Simulation summary

[HSE06-D3(BJ)//r2SCAN+rVV10] Cl-Si(100) surface (2×1, 1 Cl on each dimer atom), etch step Cl2(g) → Cl (on a further Si) + Cl (on a further Si and its neighbour Si), with the surface's Si-Si parted (the first reaction of Cl2 near the C-Si dimer bond of (*Si)2(*SiCl)CCl; C in place of the reacting Si atom), 1.18 nm² cell (remark: its k-points omit Γ, so the gap may be too wide): calculated gap of the thin slab with its surface states (before the step) = 1.91 eV, highest occupied level of the slab (before the step, relative to vacuum) = -6.53 eV, lowest unoccupied level of the slab (before the step, relative to vacuum) = -4.62 eV, calculated gap of the thin slab with its surface states (at the transition state) = 1.01 eV, calculated gap of the thin slab with its surface states (with the products adsorbed) = 1.80 eV
[HSE06-D3(BJ)//r2SCAN+rVV10] α-cristobalite SiO2(101) surface with 4.9 single silanol groups/nm², reaction Mg-O-H* + Ti(OMe)4 → Mg-O-Ti(OMe)3* + MeOH (next cycle's ligand exchange; following O-H* + MgCp2 → O-Mg(C5H5)* + CpH and then O-Mg(C5H5)* + H2O → O-Mg(OH)* + CpH; the grafted Mg is bonded to two O and one OH of the surface), 1.63 nm² cell (remark: the starting surface has a lower form): calculated gap of the thin slab with its surface states (before the step) = 6.67 eV, highest occupied level of the slab (before the step, relative to vacuum) = -8.13 eV, lowest unoccupied level of the slab (before the step, relative to vacuum) = -1.46 eV, calculated gap of the thin slab with its surface states (at the transition state) = 5.20 eV, calculated gap of the thin slab with its surface states (after the step, with any gaseous product gone) = 5.90 eV, highest occupied level of the slab (after the step, with any gaseous product gone, relative to vacuum) = -7.48 eV
[HSE06-D3(BJ)//r2SCAN+rVV10] β-Si3N4(0001) with 6.0 × 10¹⁴ NH2/cm² and 6.0 × 10¹⁴ NH/cm², etch step (*N)2(*NH)SiCl + Cl2(g) → (*N)(*NH)SiCl2 + *NCl (Cl2 breaking the Si-N back bond (to *N)), 1.50 nm² cell: calculated gap of the thin slab with its surface states (before the step) = 4.36 eV, highest occupied level of the slab (before the step, relative to vacuum) = -5.13 eV, lowest unoccupied level of the slab (before the step, relative to vacuum) = -0.77 eV, calculated gap of the thin slab with its surface states (with the products adsorbed) = 4.40 eV
[HSE06-D3(BJ)//r2SCAN+rVV10] (111) surface of germanium with every outermost atom terminated by a single hydrogen atom, etch step (*Ge)GeH2(OH) + HF(g) + H2O(g) → *GeH + GeH2F(OH)(g) + H2O(g) (HF breaking the last Ge-Ge back bond, with H2O as the proton's relay), 1.25 nm² cell (remark: its k-points omit Γ, so the gap may be too wide): calculated gap of the thin slab with its surface states (before the step) = 1.82 eV, highest occupied level of the slab (before the step, relative to vacuum) = -5.07 eV, lowest unoccupied level of the slab (before the step, relative to vacuum) = -3.25 eV, calculated gap of the thin slab with its surface states (after the step, with any gaseous product gone) = 1.82 eV, highest occupied level of the slab (after the step, with any gaseous product gone, relative to vacuum) = -4.87 eV, lowest unoccupied level of the slab (after the step, with any gaseous product gone, relative to vacuum) = -3.05 eV
[HSE06-D3(BJ)//r2SCAN+rVV10] clean Si0.5Ge0.5(100)-p(2×2) with buckled dimers, etch step (*Ge)2(*SiCl)GeCl → the surface without it + GeCl2(g) (GeCl2 leaving, with its neighbour's Cl; once the site has reacted with 1 Cl2), 1.22 nm² cell (remark: its k-points omit Γ, so the gap may be too wide; one random arrangement of the alloy): calculated gap of the thin slab with its surface states (before the step) = 1.04 eV, highest occupied level of the slab (before the step, relative to vacuum) = -5.86 eV, lowest unoccupied level of the slab (before the step, relative to vacuum) = -4.82 eV